Computed values

DFT (PBE) predicts that Tl2Ga2SeTeS2 in Pma2 (remark: doubtful: it includes the strain energy of another functional's geometry) has an energy of mixing from Tl2Ga2SeTe3 and Tl2Ga2SeS3 in the Pma2 structure of 13.57 meV/atom.
DFT-LDA predicts that B19 MoIr has a density of states within about 0.2 eV of the Fermi level of 0.692 states/eV per atom and a mean Fermi velocity of 5.374 10⁵ m/s.
PET-OMAD-S (machine-learned potential) predicts that a RuSeTe(100) slab in Pmn2_1 (9.9 Å film) has a surface energy of 1.17 J/m2.
DFT-LDA predicts that the (11-20) surface of BaSrPI in R3m (9.2 Å film) has an ionization potential of 3.48 eV.
PET-MAD-S 1.6 (machine-learned potential) predicts that Hf3ZrSi4C8 in Cm has a volume of 12.7 Å³/atom.
r2SCAN meta-GGA gives the (10-10) surface of wurtzite AlN in P63mc (13.6 Å film) an electron affinity of 2.72 eV. When AlN (P63mc) is measured, the electron affinity is 1.9 eV.
r2SCAN meta-GGA predicts that HfTiGe2Si2 in F222 (remark: doubtful: it includes the strain energy of another functional's geometry) has a formation energy of -0.42 eV/atom.
DFT-LDA predicts that Ti2PtAu in P4/mmm has a density of states within about 0.4 eV of the Fermi level of 1.107 states/eV per atom.